Calculated properties

compound & symmetry & theory & bulk modulus [GPa] \\
\hline
K$_7$LaIrTa$_7$O$_{24}$ & P1 & r2SCAN meta-GGA & 201 \\